Calculated properties

With r2SCAN, we obtain for a neutral cadmium antisite on the lanthanum site in LaAgCdP$_2$ (P3m1, #156) (supercell size: 45 atoms) a mean outward shift of the defect site's first shell of neighbours of 0.016 Å and a largest shift of a host atom of 0.120 Å. Calculations on the (001) facet of ScFe$_4$Si$_2$ (P4$_2$/mnm, #136) (3.7 Å thick film) with PBEsol+DMFT yield a largest lasting moment of a d shell in the paramagnet of 1.556 μB, a largest instantaneous moment of a d shell of 2.268 μB and a mass enhancement of the quasiparticles of 3.234. Calculations on CsInF$_3$ (R$\bar{3}$, #148) with r2SCAN (remark: doubtful) yield a mean electron effective mass of 0.70 m_e. With BEEF-vdW, we obtain for La6Rh10Pt2Ga3As9 (C2) (middle pair) a density of states within about 0.4 eV of the Fermi level of 0.600 states/eV per atom. Calculations on perovskite RbUO$_3$ with HSE06 yield a net magnetic moment of 0.20 μB/atom. Calculations on a gallium-on-boron substitution (site 3 of 3) in AlB$_6$N$_7$ (C2, #5) (1 in every 24 substituted) with PET-OMat-S (machine-learned potential) yield a substitution energy of 3.30 eV. Calculations on Hf$_4$Ru$_3$Ir (I4/mmm, #139) with PBEsol yield a density of states within about 0.2 eV of the Fermi level of 0.557 states/eV per atom, a shear modulus (Hill average) of 71.74 GPa, a Young's modulus (Hill average) of 193.6 GPa, an elastic constant C11 of 323.5 GPa, an elastic constant C12 of 153.7 GPa and an elastic constant C13 of 165.1 GPa. Calculations on the (11-20) surface of NaGeP (P63mc) (3.6 Å film) with PBEsol yield an electron affinity of 2.80 eV.